First-principles data

r2SCAN predicts that Zr₅Ge₃ (I4/mcm) has a states at the Fermi level of 0.89 per eV per atom.
r2SCAN gives Ga₉ZrY₂ (P4/mmm) a mean Bader charge (Y) of 1.47 e, a mean Bader charge (Zr) of 1.29 e and a mean Bader charge (Ga) of -0.47 e.
r2SCAN gives Mn2WGe (Pmmm) (remark: With all its spins parallel, the crystal lies 26 meV per spin above this order in r2SCAN, which is far more than in the model. So its spins don't follow the model, and none of these values can be relied on) a mean spins with what they induce (Mn) of 2.32 μB.
r2SCAN gives HoSbO₄ (P2₁/c) a mean electron effective mass of 0.51 m_e.
r2SCAN predicts that Na₂HTeSO₅F₃ (P2₁/c) has a bulk modulus of 34 GPa.
r2SCAN predicts that MgInRhO4 (P4122) has an electron density of states mass of 0.46 m_e, an effective density of conduction states at 300 K of 7.8e+18 per cm³, a distance to the next conduction band of 0.42 eV, a hole mass of 3.3 m_e, a hole density of states mass of 3.5 m_e and an effective density of valence states at 300 K of 1.7e+20 per cm³.
r2SCAN+rVV10 gives Nb₄TiTe₈ (P6₃/mmc) a formation energy of -0.63 eV/atom.
r2SCAN predicts that La2ZnO4 (C2/m) has an electron density of states mass of 0.58 m_e, an effective density of conduction states at 300 K of 1.1e+19 per cm³, a distance to the next conduction band of 1.08 eV, a hole mass of 3.1 m_e, a hole density of states mass of 5.4 m_e and an effective density of valence states at 300 K of 3.1e+20 per cm³.
r2SCAN + spin-orbit coupling gives TlRb₂Br₅ (I4mm) a r2SCAN gap with the coupling of 1.50 eV.
r2SCAN + spin-orbit coupling predicts that C₃H₆KNO₅ (P2₁/c) has a valence spin splitting of 0.00 meV, a valence spin splitting coefficient α of 0.00 eV Å, a conduction spin splitting of 0.00 meV and a conduction spin splitting coefficient α of 0.00 eV Å.
r2SCAN+rVV10 predicts that Y₂Te₃ (P2₁/m) has an energy above hull of 46 meV/atom, a cohesive energy of 4.88 eV/atom, a density of 5.31 g/cm³ and a formation energy with spin-orbit coupling of -1.630 eV/atom.
r2SCAN predicts that ZnY₂BaO₅ (Pnma) has a quadrupole coupling size (Zn) of 13.5 MHz and a highest NQR line (Zn) of 4.04 MHz.
r2SCAN predicts that AuCrY₂C (P4/mmm) has a shear modulus of 63.9 GPa, a Young's modulus of 159 GPa, a Poisson ratio of 0.25, a density of 7.55 g/cm³, a hydrostatic bulk modulus of 104 GPa and a universal anisotropy index of 0.58.
r2SCAN predicts that AuPd₂SrGe (P4/nmm) has a unscreened plasma energy of free electrons of 4.10 eV, a least unscreened plasma energy over polarisations of 3.65 eV, a lowest plasmon of 9.56 eV, a plasmonic quality −ε1/ε2 at 633 nm of 0.28, a sunlight absorbed by an opaque piece of 42 % and a daylight through a 10 nm film of 29 %.
r2SCAN+rVV10 gives C₁₀H₁₆Br₆In₂P₂ (Pm) an elastic constant (C44) of 4.7 GPa, an elastic constant (C55) of 7.1 GPa, an elastic constant (C66) of 2.5 GPa, an elastic constant (C15) of -1.1 GPa, an elastic constant (C25) of 0.5 GPa and an elastic constant (C35) of 1.3 GPa.
r2SCAN predicts that BiNiMg₄ (C2/c) has a reflectance (450 nm) of 58 %, a reflectance (550 nm) of 57 %, a reflectance (633 nm) of 58 % and a reflectance (650 nm) of 58 %.
r2SCAN+U shifted to the HSE06 gap gives CrLi₆Br₈ (I4/mmm) a refractive index at 589 nm (across c) of 1.84 and a refractive index at 589 nm (along c) of 1.82.
r2SCAN+rVV10 predicts that C₈H₁₁NO₃S₂ (P1̄) has an elastic constant (C44) of 9.6 GPa, an elastic constant (C55) of 7.2 GPa, an elastic constant (C66) of 2.9 GPa, an elastic constant (C14) of 2.9 GPa, an elastic constant (C15) of 0.4 GPa and an elastic constant (C16) of 1.8 GPa.
r2SCAN predicts that NbInO₄ (Cmcm) has an electron mass (along c) of 0.42 m_e, an electron mass (along b) of 0.91 m_e and an electron mass (along a) of 3.6 m_e.
HSE06 predicts that CuCeOTe (P2₁/m) has a theoretical band gap of 2.10 eV.
r2SCAN predicts that BaNb₂O₁₁As₂ (R3̄m) has a field gradient Vzz (Ba) of -6.73 ×10²¹ V/m², a field gradient's asymmetry (Ba) of 0.00, a quadrupole coupling size (Ba) of 38.4 MHz, a highest NQR line (Ba) of 19.2 MHz, a field gradient Vzz (Nb) of -0.93 ×10²¹ V/m² and a field gradient's asymmetry (Nb) of 0.00.
r2SCAN predicts that AcCdSbO (P4/nmm) has an energy above hull of 0.0 meV/atom, a cohesive energy of 4.43 eV/atom, a density of 8.05 g/cm³ and a formation energy with spin-orbit coupling of -1.935 eV/atom.
HSE06 gives PbZn4SiTeO10 (Pnma) a theoretical least direct gap of 4.10 eV, a theoretical band gap with spin-orbit coupling of 4.06 eV and a theoretical least direct gap with spin-orbit coupling of 4.06 eV.
r2SCAN+rVV10 gives CH₆LiN₅O₅ (P2₁/c) an electrons per atom (filled shells, H 1s) of 0.4 and a band centre from the valence band top (filled shells, H 1s) of -5.88 eV.